{"formula": "Ru(CH2C(CH)CH2) adsorbed on Ru(0001)", "xc": "rev-vdW-DF2", "remark": "this method missed its lab check", "formation energy with Ru(s), CH4(g) and H2(g) as reference states [eV]": 3.97}
{"formula": "Re on free-standing 1L h-BN with an H-passivated single-ring hexavacancy, one H on each of its 6 edge atoms", "xc": "r2SCAN+rVV10", "remark": "this method missed its lab check; the path didn't fully converge", "E_TS for penetration vs. bulk Re [eV]": 7.74, "relative energy of the pass-through transition state (zero: adatom on pristine sheet) [eV]": 0.01}
{"formula": "bare amorphous InGaZnO4", "case": "reaction AlCl3 → AlCl2* + Cl* (dissociative adsorption), 1.16 nm² cell", "xc": "HSE06-D3(BJ)//r2SCAN+rVV10", "remark": "not checked against measurements; one patch of a glass that a learned potential made", "energy change on reactant adsorption (adsorbed minus separated) [eV]": -3.96, "ΔE from reactants at infinite separation to product [eV]": -4.22}
{"formula": "bare RuAl(110)", "case": "Ru atom (in C14H17Ru; bonded to 8 C, and to 2 Al and Ru of the surface) of reacted Ru(EtCp)2 (split into C14H17Ru (on Al and Ru) and H (on Ru)), coverage 1.00 per nm²", "xc": "PBEsol ΔSCF on r2SCAN+rVV10 geometries", "remark": "its lab check passed, but had no case like this; its calibration, in a metal, may not carry over; other products may be lower; less sure for a transition metal in a compound", "Ru 3d5/2 binding energy (referenced to the Fermi level, calibrated to one measured line) [eV]": 279.96}
{"formula": "Ti5Si3", "sg": "P6_3/mcm", "case": "Si on the Ti site (Si_Ti), 6g Wyckoff site of Ti", "xc": "PBEsol + dilute-defect thermodynamics", "remark": "not checked against measurements", "effective defect formation energy in the stoichiometric compound at low temperature [eV]": 4.04}
{"formula": "dissociative ionization of gaseous GaF(OH)2 by electron impact to give GaF(OH) + OH⁺ + 2 e⁻", "xc": "ωB97M-V//ωB97X-D3(BJ)", "remark": "not checked against measurements", "0 K thermochemical threshold energy [eV]": 17.21}
{"formula": "TiP2", "sg": "Pnma", "case": "r2SCAN structure, axes b < a < c", "xc": "PBEsol + Boltzmann transport with a constant mean free path", "remark": "not checked against measurements", "three-axis average of the transverse orbital MR at a field-mean free path product of 100 T nm [%]": 3.3, "three-axis average of the transverse orbital MR at a field-mean free path product of 1000 T nm [%]": 74, "longitudinal orbital magnetoresistance Δρ/ρ at Bℓ = 100 T nm, averaged over three axes [%]": 1.2, "longitudinal orbital magnetoresistance Δρ/ρ at Bℓ = 1000 T nm, averaged over three axes [%]": 16}
{"formula": "reaction CoF(CO)3(g) + e⁻ → Co(CO)3⁺(g) + F⁻(g) + e⁻", "xc": "r2SCAN-D4//ωB97X-D3(BJ)", "remark": "not checked against measurements; a ground state's spin is unsure", "0 K thermochemical threshold energy [eV]": 8.66}
{"formula": "gas-phase reaction CFCOH → CFCO + H", "xc": "optB88-vdW//PBE0-D3(BJ)", "reaction enthalpy at 298 K [kJ mol⁻¹]": 237.9}
{"formula": "non-crystalline Al2O3 with 7.2 surface OH groups per square nanometer", "case": "reaction [C6H13S]* + MoO2Cl2 → Cl* + [C6H13S]MoO2Cl at a full inhibitor layer of hexanethiol (bound by HexSH + OH* → C6H13S* + H2O; 4.5 per nm²), less one molecule per cell,, 1.11 nm² supercell", "xc": "optB88-vdW//r2SCAN+rVV10", "remark": "not checked against measurements; from a constrained structure, not a true saddle; one patch of a glass that a learned potential made; the products lie above the transition state; the slab has a lower form; the top may be a constrained point on the way into the layer", "energy of the transition state with respect to the separated reactants [eV]": -0.01}
{"formula": "amorphous In-Ga-Zn oxide (In:Ga:Zn = 2:2:1)", "case": "O atom (bonded to 2 Ga and 1 Zn; 3.09 Å from the defect) at interstitial H (charge -1; as a hydroxyl; nearest metals Ga at 2.3 Å, Ga at 2.8 Å, In at 2.9 Å, Zn at 2.9 Å and In at 3.3 Å)", "xc": "HSE06 on r2SCAN geometries", "remark": "such values missed their lab check; a learned potential made the glass; metals trap two of the electrons, and in HSE06 such forms are almost never as stable as charge +1; includes a lasting rearrangement of the glass", "¹⁷O quadrupolar coupling constant C_Q [MHz]": 5.26}
{"formula": "vapor-phase abstraction reaction of VOCl3 with hydrogen atoms producing VOCl2 and HCl", "xc": "CCSD(T)//ωB97X-D3(BJ)", "remark": "the same calculation in ωB97M-V missed its lab check on activation energies; a lower saddle may exist; its basis overbinds saddles with such heavy atoms, so the barrier is probably too low", "activation enthalpy ΔH‡ at 298 K for the doublet pathway from isolated reactants [kJ mol⁻¹]": 22.7}